{"formula": "Cs2TiO3", "sg": "Cmcm", "xc": "r²SCAN", "formation energy [eV/atom]": -2.60}
{"formula": "Cs10Cu2Te2Se5", "sg": "P-3m1", "xc": "PBE", "formation energy [eV/atom]": -0.90}
{"formula": "Pd12Te5 (palladium telluride)", "sg": "I4/m", "xc": "r²SCAN", "formation energy [eV/atom]": -0.27}
{"formula": "Al3CrO4(OH)4", "sg": "Pm", "xc": "r2SCAN+rVV10", "formation energy [eV/atom]": -2.38}
{"formula": "intermetallic BaZnGa", "sg": "P6_3/mmc", "case": "spin-unpolarized", "xc": "r²SCAN", "formation energy [eV/atom]": -0.37}
{"formula": "La2NiMnO6 (lanthanum nickel manganese oxide)", "sg": "Fm-3m", "xc": "r2SCAN+U", "formation energy [eV/atom]": -2.81}
{"formula": "V4C2N", "sg": "R-3m", "xc": "r²SCAN", "formation energy [eV/atom]": -0.77}
{"formula": "Hf3N4 (hafnium nitride)", "sg": "R-3", "case": "spin-unpolarized", "xc": "PBE", "formation energy [eV/atom]": -1.33}
{"formula": "Ac3Cu3Sb4 (actinium copper antimonide)", "sg": "I-43d", "xc": "r²SCAN", "formation energy [eV/atom]": -0.90}
{"formula": "RbGeIO6", "sg": "P312", "xc": "r2SCAN+rVV10", "formation energy [eV/atom]": -1.21}
{"formula": "Rb2LiAsS4", "sg": "I-42m", "xc": "r2SCAN+rVV10", "formation energy [eV/atom]": -1.01}
{"formula": "U2As3Se", "sg": "P4mm", "xc": "r²SCAN", "formation energy [eV/atom]": -1.09}